{"compound": "the reaction Ru(tmm)(CO)3* → Ru(CH2C(CH)CH2)(CO)3* + H* on Ru(0001) precovered with 10.1 H per nm²", "system": "1.59 nm² cell, tmm: trimethylenemethane", "method": "r2SCAN+rVV10//rev-vdW-DF2", "remark": "the same calculation in rev-vdW-DF2 missed its lab check on clean surfaces' barriers; the search may have missed a lower arrangement of the layer", "E_TS − E(gas-phase reactant) [eV]": -3.00, "transition-state destabilization relative to the clean surface, both energies referenced to the gas (positive = less stable) [eV]": 0.62}